Calculations on a hydroxyl's O at interstitial H (charge +1) in In-Zn-O in the amorphous phase (In:Zn at. ratio 1:3) with LAK with a full core hole on r2SCAN geometries (remark: such values missed their lab check; a learned potential made the glass; some sites include a lasting rearrangement of the glass) yield a shift of the centroid of the O K-edge absorption (relative to the same atom without the defect, mean over 31 sites) of 0.99 eV, a shift of the centroid of the O K-edge absorption (relative to the same atom without the defect, lowest of 31 sites) of 0.43 eV, a shift of the centroid of the O K-edge absorption (relative to the same atom without the defect, highest of 31 sites) of 1.40 eV, a scatter (1σ) of the shift of the centroid of the O K-edge absorption (over 31 sites) of 0.26 eV, a shift of the centroid of the O K-edge absorption (relative to the same atom without the defect, mean over the 6 sites where it's bonded to 2 In and 1 Zn) of 1.14 eV and a shift of the centroid of the O K-edge absorption (relative to the same atom without the defect, mean over the 4 sites where it's bonded to 1 In and 1 Zn) of 1.08 eV.
With a mean-field microkinetic model on RPBE//rev-vdW-DF2 (worse than guessing on published processes), we obtain for the Co(iPr-dad)2/SiH₄/H₂ thermal ALD process for CoSi₂ on CoSi₂(110) with mixed Co/Si termination (doses: 10 Pa for 2 s then 100 Pa for 10 s then 100 Pa for 10 s, with 5 s purges, iPr-dad: 1,4-diisopropyl-1,4-diazabutadiene) (remark: this model missed its lab check; the model has no sink for the precursor's carbon, so any that stays limits growth; no growth of CoSi2; that may be false, as this functional puts deposition too far uphill; not yet steady) a net Co growth per cycle (100 °C) of 0.00 atoms/nm² and a net Si growth per cycle (100 °C) of 0.0060 atoms/nm².
With hybrid DFT (HSE06), we obtain for a defect pair of Fe on the Ga site and S on the O site in β-Ga₂O₃ [C2/m, no. 12] (charge 0, spin 5/2, on the O site with 3 Ga at a mean 1.91 Å and the Ga site with 6 O at a mean 2.00 Å, about C1 symmetry, nucleus: O with 3 Ga at 1.86 to 2.10 Å and 1 Fe at 2.01 Å, 2.01 Å from the atom with the most spin) an isotropic ¹⁷O hyperfine coupling a of -9.22 MHz, an axial ¹⁷O hyperfine coupling b (A∥ = a + 2b) of -2.61 MHz, a quadrupole coupling eQVzz/h of ¹⁷O of -2.60 MHz, a field-gradient asymmetry η of 0.32, a net spin on the atom (in its Voronoi cell) of 0.094 electrons and a net s spin on the atom (in its PAW sphere) of 0.006 electrons.
Calculations on the gas-phase reaction Ru(acac)2(CO) + SiH3NHSiH3 → RuH(N(SiH3)2)(acac)2(CO) (second reactant: a molecular model of an imide bridge; surface modeled: silicon nitride; acac: acetylacetonate) with ωB97X-D3(BJ) (remark: a species has a lower, rearranged form; the path may end in a higher isomer of the product) yield a H-N distance (broken bond, in the product) of 3.25 Å, a H-N Mayer bond order (broken bond, in the product) of 0.00, a Ru-H distance (new bond in the product) of 1.59 Å, a Ru-H Mayer bond order (new bond in the product) of 0.68, a Ru-N distance (new bond in the product) of 2.06 Å and a Ru-N Mayer bond order (new bond in the product) of 0.72.